First-principles data

We ran r2SCAN meta-GGA on the (011̄2) surface of LuSc₂WRu₄ in R3̄m and found that its surface energy per unit area is 2.4 J/m².
We ran r2SCAN meta-GGA on MgSn(BO3)2 in R-3 and found that its K0 is 154 GPa.
When ZrCuGa in F4̄3m is calculated with r2SCAN meta-GGA, the G-modulus is 68 GPa and the Young's modulus of elasticity is 173 GPa.
When K₃Sc₄Te₈ in C2/m is calculated with r2SCAN+rVV10, the V/N is 32 Å³ per atom.
We ran r2SCAN meta-GGA on LaAuSn in F4̄3m and found that its density is 8.93 g/cm³, its energy above the convex hull of competing phases is -77 meV atom⁻¹ and its cohesive energy (E_coh) is 4.49 eV/atom.
We ran a search for hops corrected in HSE06 (with a learned potential, which alone relaxed some or all structures) on Li₄Mn₂TiSnO₈ in P4₁22 (ion: Li, by: vacancy, directions: 3) and found that its Li vacancy migration barrier for 3D diffusion (HSE06) is 0.26 eV.
When a neutral vacancy on the Te sublattice in CsAcTe₂ in R3̄m is calculated with r2SCAN+rVV10, the net moment change per monovacancy (ΔM_vac) is 0.00 Bohr magnetons.
When K3Ca12Bi4Se3Br9 in R32 is calculated with r2SCAN meta-GGA, the heat of formation is -1.8 eV/atom.
We ran r2SCAN meta-GGA on Tc₇CN₂ in P6̄m2 and found that its G-modulus is 204 GPa and its Young's modulus of elasticity is 514 GPa.
When RbPt₃In₅Ga in Pmmn is calculated with r2SCAN meta-GGA, the magnetization M is 0.0 μ_B/atom.
We ran r2SCAN, against HSE06's band edges on an As dopant on a Se site in Y₂O₂Se in P3̄m1 and found that its dopant acceptor ionisation energy from the valence-band edge is 1.20 eV and its deepest defect level measured from the nearest band edge is 1.20 eV.
We ran learned potential, on a structure that it relaxed and DFT didn't on the (010) surface of Ni₅Ga₂N in Cmmm (slab: large) and found that its COOH adsorption energy from a machine learning potential (structure relaxed with that potential, not DFT) is -0.47 eV, its HCOO adsorption energy from a machine learning potential (structure relaxed with that potential, not DFT) is -0.56 eV and its MLIP adsorption energy difference (COOH minus HCOO) on an MLIP-relaxed structure without DFT relaxation is 0.10 eV.
When ScZr₆Sn₂N₆ in R3̄m is calculated with r2SCAN meta-GGA, the calculated energy gap is 0.0 eV.
We ran r2SCAN meta-GGA on the (010) surface of β-ZrSi in Cmcm (remark: on (010), nearest to Zr) and found that its CH₄ dissociated-state energy with the fragments next to each other (r2SCAN meta-GGA) is -0.20 eV.
When a vacancy on the O sublattice in SrTa₆O₁₆ in Amm2 is calculated with the study of a defect (r2SCAN, against HSE06's band edges, with one trapped carrier's self-interaction removed), the energy to form one oxygen vacancy in the most reducing (O-poor) limit, with the Fermi level at the centre of the band gap is -1.17 eV.
We ran HSE06 hybrid DFT on MgCdZn₂Se₄ in R3m and found that its calculated minimum direct band gap is 2.03 eV and its calculated Eg^SOC is 1.89 eV.